Simulation summary

P substituting for O in La5Sn3O (space group P63/mcm) (1 in 4) was studied in r2SCAN, where its density of states N(E) averaged over approximately EF ± 0.4 eV equals 0.530 states/eV per atom.
Neutral antisite gallium on the germanium sublattice in Sc3RuGa3Ge2 (space group P31m, No. 157) (54-atom simulation cell) was studied in r2SCAN+D3(BJ)-ATM, where its density of states N(E) averaged over approximately EF ± 0.4 eV equals 0.283 states/eV per atom.
Within OFR2, a tantalum-for-tungsten substitution in TiW2NbSe8 (space group P-6m2, No. 187) (site fraction 1/8) (remark: doubtful: the cells may differ in a second way, such as a distortion that only some of them made, so their differences needn't come from the stated change) is found to have a density of states N(E) averaged over approximately EF ± 0.4 eV of 0.417 states/eV per atom.
A lead-for-indium substitution in InAl2C (space group P6_3/mmc, No. 194) (site fraction 1/8) was studied in WC, where its density of states N(E) averaged over approximately EF ± 0.4 eV equals 0.163 states/eV per atom.
V5RuGe2 (space group P-4m2, No. 115) was studied in vdW-DF-cx, where its density of states N(E) averaged over approximately EF ± 0.4 eV equals 0.634 states/eV per atom.
A neutral platinum vacancy in C15 HoPt2 (24-atom simulation cell) was studied in PBEsol, where its density of states N(E) averaged over approximately EF ± 0.4 eV equals 1.989 states/eV per atom, its spin polarisation in the vicinity of the Fermi level equals -69.28 %, its net μ_spin per cell equals 28.95 μB and its largest on-site spin moment equals 3.582 μB.
An iron-for-ruthenium substitution in BaNiRuGe2 (space group I-4m2, No. 119) (site fraction 1/5) was studied in HSEsol, where its density of states N(E) averaged over approximately EF ± 0.4 eV equals 0.247 states/eV per atom.
A neutral platinum vacancy in Pt2Pd5Al (space group Pbam, No. 55) (32-atom simulation cell) was studied in r2SCAN, where its density of states N(E) averaged over approximately EF ± 0.4 eV equals 0.963 states/eV per atom.
Within r2SCAN, neutral antisite nickel on the aluminum sublattice in Ni3Cu2Al (space group P-3, No. 147) (36-atom simulation cell) is found to have a density of states N(E) averaged over approximately EF ± 0.4 eV of 0.713 states/eV per atom, a spin polarisation in the vicinity of the Fermi level of -43.23 %, a net μ_spin per cell of 6.121 μB and a largest on-site spin moment of 0.851 μB.
Within optB88-vdW, BaFe2Al9 (space group P6/mmm) is found to have a density of states N(E) averaged over approximately EF ± 0.4 eV of 0.587 states/eV per atom.
Within SOGGA, Ca2Ga5Al3 (space group P-4m2) is found to have a density of states N(E) averaged over approximately EF ± 0.4 eV of 0.269 states/eV per atom.
Within r2SCAN+SOC, a lutetium-for-platinum substitution in fluorite-type PtAl2 (site fraction 1/16) is found to have a density of states N(E) averaged over approximately EF ± 0.4 eV of 0.364 states/eV per atom.
Within BEEF-vdW, an antimony-for-bismuth substitution in Pd3Bi2S2 (space group I2_13, No. 199) (site fraction 1/8) is found to have a density of states N(E) averaged over approximately EF ± 0.4 eV of 0.280 states/eV per atom.
Within mBEEF, Sc5AsSe5 (space group C2/m, No. 12) is found to have a density of states N(E) averaged over approximately EF ± 0.4 eV of 0.334 states/eV per atom.
Within r2SCAN, MnAl2 (space group Cmcm, No. 63) (remark: not the ground state) is found to have a density of states N(E) averaged over approximately EF ± 0.4 eV of 0.435 states/eV per atom, a spin polarisation in the vicinity of the Fermi level of -29.69 % and a largest on-site spin moment of 2.742 μB.
Within HSE06, As substituting for Ge (site 1 of 2) in Si4CGe3 (space group P-4m2) (1 in 12) is found to have a density of states N(E) averaged over approximately EF ± 0.4 eV of 0.122 states/eV per atom.
Within LDA, Hf6CuZn5 (space group C2/m, No. 12) is found to have a density of states N(E) averaged over approximately EF ± 0.4 eV of 0.723 states/eV per atom.
Within PBEsol, a niobium-for-zirconium substitution in ZrPdNiSn (space group F-43m, No. 216) (site fraction 1/8) is found to have a density of states N(E) averaged over approximately EF ± 0.4 eV of 0.500 states/eV per atom.
Within r2SCAN+D3(BJ), a neutral sulfur interstitial in Hf3NbS8 (space group P-3m1, No. 164) (36-atom simulation cell) is found to have a density of states N(E) averaged over approximately EF ± 0.4 eV of 0.197 states/eV per atom.
Within PBEsol, Hf substituting for Ti in YTi2Co3 (space group P4/mmm) (1 in 8) is found to have a density of states N(E) averaged over approximately EF ± 0.4 eV of 0.872 states/eV per atom, a spin polarisation in the vicinity of the Fermi level of -2.61 %, a net μ_spin per cell of 1.548 μB and a largest on-site spin moment of 0.306 μB.
Within TM, a neutral gold vacancy (10-fold site) in Au5AgSb (space group P4/mmm, No. 123) (28-atom simulation cell) is found to have a density of states N(E) averaged over approximately EF ± 0.4 eV of 0.370 states/eV per atom.
Within HSE06, Mg substituting for Hf (15-fold site) in Hf5Ge3 (space group P63/mcm) (1 in 20) is found to have a density of states N(E) averaged over approximately EF ± 0.4 eV of 0.361 states/eV per atom.
cubic perovskite BaMoO3 (space group Pm-3m) was studied in OFR2, where its density of states N(E) averaged over approximately EF ± 0.4 eV equals 0.413 states/eV per atom.
A neutral Zr vacancy (site 1 of 2) in ZrSe2 (space group P63/mmc) (36-atom cell) was studied in rVV10, where its density of states N(E) averaged over approximately EF ± 0.4 eV equals 0.337 states/eV per atom.
Within HSE06, Zr5In (space group P-62m) is found to have a density of states N(E) averaged over approximately EF ± 0.4 eV of 0.631 states/eV per atom.
Within optB88-vdW, a bismuth-for-palladium substitution (11-fold site) in Pd2Ge (space group P31m, No. 157) (site fraction 1/18) is found to have a density of states N(E) averaged over approximately EF ± 0.4 eV of 0.254 states/eV per atom.
A germanium-for-tin substitution in MnPd2Sn (space group Fm-3m, No. 225) (site fraction 1/8) was studied in optPBE-vdW, where its density of states N(E) averaged over approximately EF ± 0.4 eV equals 0.503 states/eV per atom, its spin polarisation in the vicinity of the Fermi level equals -22.49 %, its net μ_spin per cell equals 32.73 μB and its largest on-site spin moment equals 3.884 μB.
Au substituting for Ru in Ru2B3 (space group P63/mmc) (1 in 16) was studied in MS-B86bl, where its density of states N(E) averaged over approximately EF ± 0.4 eV equals 0.233 states/eV per atom.
Ta2W3C5 (space group P-6m2) was studied in r2SCAN+SOC, where its density of states N(E) averaged over approximately EF ± 0.4 eV equals 0.395 states/eV per atom.
Within LDA, a selenium-for-arsenic substitution (next to 1 Al and 3 Ga) in Ga3AlN2As2 (space group P3m1, No. 156) (site fraction 1/8) is found to have a density of states N(E) averaged over approximately EF ± 0.4 eV of 0.120 states/eV per atom.
Within HSEsol, a niobium-for-tantalum substitution (site 2 of 3) in Li2Ta3N5 (space group C2/m, No. 12) (8.33% Nb doping) is found to have a density of states N(E) averaged over approximately EF ± 0.4 eV of 0.091 states/eV per atom.
Within EV93, neutral antisite nickel on the cobalt sublattice in CoNi4Cu3 (space group P2/m, No. 10) (32-atom simulation cell) is found to have a density of states N(E) averaged over approximately EF ± 0.4 eV of 1.186 states/eV per atom, a spin polarisation in the vicinity of the Fermi level of -51.39 %, a net μ_spin per cell of 12.06 μB and a largest on-site spin moment of 1.795 μB.